{"formula": "B4NP2As", "sg": "No. 156", "xc": "vdW-DF-cx", "calculated minimum vertical band gap [eV]": 0.155}
{"formula": "AlInCr2O8", "sg": "No. 164", "case": "in the unit cell of ScInCr2O8", "xc": "DFT-r2SCAN", "calculated minimum vertical band gap [eV]": 1.919}
{"formula": "PtS2", "sg": "R-3m", "case": "at 8 GPa", "xc": "TASK", "calculated minimum vertical band gap [eV]": 1.395}
{"formula": "C12H7NO3", "sg": "No. 2", "xc": "HSE06+D3", "calculated minimum vertical band gap [eV]": 3.064}
{"formula": "YCuSTe", "sg": "No. 14", "case": "+0.75% shear deformation between [010] and [100]", "xc": "DFT-PBEsol", "calculated minimum vertical band gap [eV]": 0.501}
{"formula": "Cd3MgZn2Se5Te", "sg": "No. 8", "case": "+2.25% shear deformation between [100] and [010]", "xc": "DFT-PBEsol", "calculated minimum vertical band gap [eV]": 0.844}
{"formula": "Be2Hg3SSe4", "sg": "No. 160", "xc": "HSE12s", "calculated minimum vertical band gap [eV]": 0.795}
{"formula": "Rb2SBr4", "sg": "I4/mmm", "case": "+3% shear strain between [100] and [001]", "xc": "DFT-HSE06", "calculated minimum vertical band gap [eV]": 3.180, "E_strain [meV/atom]": 0.559, "tangential stress [GPa]": 0.150}
{"formula": "RbNaCu2H4", "sg": "F-43m", "xc": "DFT-r2SCAN", "calculated minimum vertical band gap [eV]": 2.499}
{"formula": "TiGeO4", "sg": "No. 119", "xc": "DFT-PBEsol", "calculated minimum vertical band gap [eV]": 2.665}
{"formula": "Zn3STe2", "sg": "No. 156", "case": "uniaxial [1-100] strain of +1%", "xc": "GLLB-SC", "calculated minimum vertical band gap [eV]": 0.752}
{"formula": "C17H10N5O8Se4", "sg": "P-1", "case": "on the lattice of C17H10N5O8S4", "xc": "optB88-vdW", "calculated minimum vertical band gap [eV]": 0.831}
{"formula": "MgCd3SSe3", "sg": "P3m1", "xc": "r2SCANh", "calculated minimum vertical band gap [eV]": 2.070}
{"formula": "C10H6O6", "sg": "C2/c", "case": "at 1.5 GPa", "xc": "BEEF-vdW", "calculated minimum vertical band gap [eV]": 2.424}
{"formula": "alpha-B", "sg": "No. 166", "case": "uniaxial [11-20] strain of -1.6%", "xc": "HSE03", "calculated minimum vertical band gap [eV]": 2.126, "hole conductivity effective mass (directional harmonic mean) [m₀]": 0.266, "experiment": "B (amorphous): smallest direct gap 1.38 eV (film, from spectral dependence of imaginary permittivity, optical constants); unstrained B (β-rhombohedral, R-3m): hole mass 1.8 m_e"}
{"formula": "Pb7SnS6Se2", "sg": "C2/m", "case": "-1.5% biaxial strain in the (100) plane", "xc": "DFT-HSE06", "calculated minimum vertical band gap [eV]": 0.582, "E_strain [meV/atom]": 3.248, "half-trace of the in-plane stress tensor (compression negative) [GPa]": -1.298}
{"formula": "SnSiC4N8", "sg": "No. 215", "xc": "DFT-r2SCAN", "calculated minimum vertical band gap [eV]": 4.374}
{"formula": "C8H10N2O6", "sg": "No. 1", "xc": "DD-RSH-CAM", "calculated minimum vertical band gap [eV]": 7.312}
{"formula": "Y2WO6", "sg": "C2/m", "xc": "DFT-HSE06", "calculated minimum vertical band gap [eV]": 3.414}
{"formula": "CsMg4PAs2", "sg": "No. 123", "xc": "DFT-HSE06", "calculated minimum vertical band gap [eV]": 2.015, "hole conductivity effective mass (directional harmonic mean) [m₀]": 0.945}
{"formula": "K2Al2Se3S", "sg": "Pm", "xc": "DFT-r2SCAN", "calculated minimum vertical band gap [eV]": 3.530}
{"formula": "C10H4N2S2", "sg": "No. 2", "case": "+1% (010) biaxial strain", "xc": "HSE06+D3", "calculated minimum vertical band gap [eV]": 3.003, "hole conductivity effective mass (directional harmonic mean) [m₀]": 2.048}
{"formula": "C28H20N2O2S2", "sg": "No. 14", "xc": "SOGGA", "calculated minimum vertical band gap [eV]": 1.325}
{"formula": "CuInBr4", "sg": "No. 12", "case": "+2.4% biaxial strain parallel to (100), zero out-of-plane strain", "xc": "DFT (LDA)", "calculated minimum vertical band gap [eV]": 0.345}